First-principles data

According to LDA, V6CoPd (Pm-3) has a density of states within about 0.2 eV of the Fermi level of 1.323 states/eV per atom.